First-principles data

At the OFR2 level, S substituting for N (next to 1 Hf, 3 Nb and 2 Zr) in HfZrNb2N4 (P-1) (1 in 16) shows a mean density of states in a window of roughly ±0.4 eV centred on EF of 0.269 states/eV per atom.